First-principles data

Calculations on HfC/InGaAs2(001) with r2SCAN meta-GGA yield an interface energy of 0.60 J/m². Calculations on Ta on CdZnTe2(001) with r2SCAN meta-GGA yield an interface energy of 0.88 J/m². With r2SCAN meta-GGA, we obtain for VRh/H-terminated diamond(111) an interface energy of 1.12 J/m². Calculations on MoN on GaSb(001) with r2SCAN meta-GGA yield an interface energy of 0.80 J/m². Calculations on Yb/CdTe(001) with r2SCAN meta-GGA yield an interface energy of -2.82 J/m². Calculations on Zn/GaAs(001) with r2SCAN meta-GGA yield an interface energy of 0.45 J/m². With r2SCAN meta-GGA, we obtain for Cr2AlC/4H-SiC(000-1) an interface energy of 1.74 J/m². With r2SCAN meta-GGA, we obtain for Fe5Si3/Si(001) an interface energy of 1.11 J/m². Calculations on MoN/Ge(111) with r2SCAN meta-GGA yield an interface energy of 0.56 J/m². With r2SCAN meta-GGA, we obtain for Yb3Si5 on InAlAs2(110) an interface energy of -0.27 J/m². With r2SCAN meta-GGA, we obtain for VRh/Si(111) an interface energy of -0.51 J/m². Calculations on Li/Cd2SeTe(001) with r2SCAN meta-GGA yield an interface energy of -3.95 J/m².